[DLPNO-CCSD(T)/CBS//B3LYP-D4 plus ωB97M-V/SMD solvation] Si-N hydrolysis step in acidic wet etching of SiBN (modeled by the Si(NH2)3-NHBH2 cluster) with aqueous H3O⁺, 3 further explicit waters, etchant at 1 mol/L, associative path (remark: this method missed its lab check; the change with temperature is unreliable; probably overstates the barrier, as another protonated group would leave first; ωB97M-V's Si-N barriers are far below those from measured etch rates): lg(k/s⁻¹) per bond from Eyring theory at 80 °C and c(etchant) = 1 mol/L = -6.4, lg(k/s⁻¹) per bond from Eyring theory at 160 °C and c(etchant) = 1 mol/L = -2.9
[DFT (r2SCAN)] AlN [P63mc], wurtzite structure, under a constant hydrostatic pressure of 4 GPa, in tension along [0001], other stresses relaxed, stress and strain counted from the hydrostatic state: lateral strain in the [2-1-10] direction at 15% elongation = -1.5 %, lateral strain in the [2-1-10] direction at 17.5% elongation = -1.5 %, lateral strain in the [2-1-10] direction at 18.8% elongation = -1.4 %, lateral strain in the [2-1-10] direction at 20% elongation = -1.3 %
[harmonic transition-state theory on RPBE//rev-vdW-DF2] BC* dissociation into B* and C* on Rh(211): log10 of the rate constant of the forward reaction in s⁻¹ at 200 °C = 8.3, log10 of the rate constant of the forward reaction in s⁻¹ at 300 °C = 9.1, log10 of the rate constant of the forward reaction in s⁻¹ at 400 °C = 9.7, log10 of the reverse rate coefficient in s⁻¹ per surface site at 300 °C, for unit coverages of the reacting species = 2.5
[HSE06 on r2SCAN geometries] 3.0×10²¹ cm⁻³ Sb-doped SiC (polytype 4H, P63mc, Si-site dopant fraction 6.25%), periodic array of neutral dopants, site beside 4 C (quasi-cubic), at the undoped r2SCAN lattice, site symmetry 3m, no spin-orbit coupling (remark: this method missed its lab check; another form is close in energy, and other methods may prefer it): rigid-band conductivity effective mass of the pure host at the same free-electron density = 0.497 m_e, unscreened ħω_p (undoped host, rigid bands, same electron concentration) = 2.90 eV